First-principles data

compound	space group	method	remark	magnetic moment per atom [μB/atom]
LiBiCdGeTe4	Pmmm	r2SCAN+rVV10	-	0.00
Rb5ZnGeBr3	Pmma	r2SCAN	-	0.00
Co2Si3	P-3m1	r2SCAN	-	0.00
Cs4CdSbAs	R3m	r2SCAN	-	0.00
Cu7O3	C2/m	r2SCAN	-	0.00
TiSbTe4	P4/mcc	r2SCAN+rVV10	-	0.00
Cu2Cr3F21	P-1	r2SCAN+U+rVV10	the magnetic order is undecided	0.04
V4SiO6	Pnma	r2SCAN+U	-	0.00
LaSmTh2O6	R-3m	r2SCAN0	4f moments left out; the magnetic order is undecided	0.10
CrWF7	C2221	r2SCAN+U+rVV10	-	0.00
MnRu2Se5	Pca21	r2SCAN+rVV10	-	0.00
Y2PtP2S	P-3	r2SCAN+rVV10	-	0.00
Ba2Sr2Ca(BO3)3Cl	C2221	r2SCAN	-	0.00
AlB2-type chromium diboride	-	PBEsol	-	0.00
Ra2Ba3AuSb3	P63/mcm	r2SCAN	-	0.00
SrCoMnN2	R3	r2SCAN	the magnetic order is undecided	0.27
iron digermanide	Cmce	r2SCAN	-	0.00
Ba3Zn2O5	Ccce	r2SCAN	-	0.00
ordered AlTe0.5S2.5	P-1	r2SCAN+rVV10	-	0.00
Fe4GeO8	P63mc	r2SCAN	-	0.00
Ba4CuN3	P21/c	r2SCAN	-	0.00
La2PdAg2Bi4	Cmcm	r2SCAN+rVV10	-	0.00
LaVMn2	P-3m1	r2SCAN	-	0.00
Co6Ir	I4/mmm	r2SCAN	-	1.78